Calculated properties

According to hybrid DFT (HSE06), Ag2Zn(CO3)2 in R-3, #148 has a computed least direct gap of 3.56 eV and a computed band gap with spin-orbit coupling of 3.11 eV.
According to r2SCAN+rVV10, Hg2GeSe4 in I-4, #82 has a gap slope with pressure of 4.2 meV/GPa, a computed gap slope with log volume of -0.16 eV, a computed least direct gap slope with log volume of -0.16 eV and a hydrostatic bulk modulus of 38.1 GPa.
At the DFT (r2SCAN) level, scandium gold telluride (Sc7Au2Te2) in Imm2, #44 shows a states at the Fermi level per eV per atom of its element (Sc 3d) of 1.04, a states at the Fermi level per eV per atom of its element (Au 5d) of 0.079, a states at the Fermi level per eV per atom of its element (Te 5s) of 0.009 and a states at the Fermi level per eV per atom of its element (Te 5p) of 0.033.
According to r2SCAN + spin-orbit coupling, rubidium lithium yttrium chloride (RbLi2YCl6) in R-3, #148 has a valence spin splitting of 0.00 meV, a valence spin splitting coefficient α of 0.00 eV Å, a conduction spin splitting of 0.00 meV and a conduction spin splitting coefficient α of 0.00 eV Å.
At the DFT (r2SCAN) level, Sc6Ru5Al7 intermetallic in P63/mcm, #193 shows a nearest neighbours (Ru–Al) of 2.54 Å and a nearest neighbours (Sc–Ru) of 2.84 Å.
At the DFT (r2SCAN) level, Sb2O5 in Pbam, #55 shows a mean Bader basin volume (Sb) of 8.8 Å³ and a mean Bader basin volume (O) of 13.5 Å³.
At the DFT (r2SCAN) level, SrFeRuGe2 in I-4m2 shows a plasma frequency of 3.34 eV, a rms Fermi velocity of 4.60 ×10⁵ m/s, a resistivity times mean free path of 21.4 ×10⁻¹⁶ Ω m², a lowest plasma frequency of 3.11 eV, a highest plasma frequency of 3.45 eV and a resistivity times mean free path along best axis of 18.4 ×10⁻¹⁶ Ω m².
According to DFT (r2SCAN), MgHfPdAg intermetallic in F-43m, #216 has a computed band gap of 0.0 eV.
At the DFT (r2SCAN) level, SrCaCuGe2Si in Fmmm shows a plasma frequency of 1.80 eV, a rms Fermi velocity of 4.47 ×10⁵ m/s, a resistivity times mean free path of 69.9 ×10⁻¹⁶ Ω m², a lowest plasma frequency of 1.40 eV, a highest plasma frequency of 2.11 eV and a resistivity times mean free path along best axis of 52.4 ×10⁻¹⁶ Ω m².
According to r2SCAN+rVV10, TaSeS in R3m, #160 has a reflectance (450 nm) of 31 %, a reflectance (550 nm) of 29 %, a reflectance (633 nm) of 28 % and a reflectance (650 nm) of 28 %.
According to DFT (r2SCAN), hafnium titanium bismuth arsenide (HfTi3Bi2As2) in P3m1, #156 has a resistivity times mean free path along worst axis of 50.6 ×10⁻¹⁶ Ω m².
At the r2SCAN+rVV10 level, TlZnSbCl6 in P312, #149 shows a band centre from the valence band top (filled shells, Sb 5s) of -7.16 eV, an electrons per atom (filled shells, Sb 5p) of 1.9, an electrons per atom (filled shells, Cl 3p) of 5.5 and a band centre from the valence band top (filled shells, Cl 3p) of -2.57 eV.
According to DFT (r2SCAN), CaYMgGa intermetallic in F-43m, #216 has a colour CIELAB (L*) of 80, a colour CIELAB (a*) of 1, a colour CIELAB (b*) of -2 and a colour CIELAB (C*) of 3.
At the DFT (r2SCAN) level, Zr6RuIr intermetallic in I4/mmm, #139 shows a mean Bader basin volume (Zr) of 18.9 Å³, a mean Bader basin volume (Ru) of 22.7 Å³ and a mean Bader basin volume (Ir) of 25.7 Å³.
At the DFT (r2SCAN) level, Sc2TiRu3 intermetallic in P4/mmm, #123 shows a mean Bader basin volume (Sc) of 9.9 Å³, a mean Bader basin volume (Ti) of 9.4 Å³ and a mean Bader basin volume (Ru) of 21.5 Å³.
According to DFT (r2SCAN), La3Pd2Al4 intermetallic in C2/m, #12 has an elastic constant (C44) of 42.4 GPa, an elastic constant (C55) of 31.9 GPa, an elastic constant (C66) of 35.1 GPa, an elastic constant (C15) of -10.1 GPa, an elastic constant (C25) of -6.4 GPa and an elastic constant (C35) of -9.9 GPa.